The V_Si–C_Si complex in diamond cubic Si in No. 227 (charge +1, C3v symmetry) was studied in HSE06 at r2SCAN's lattice, where its average C–Si bond length (3 bonds of the defect C, 64-site supercell, single k-point) equals 1.922 Å.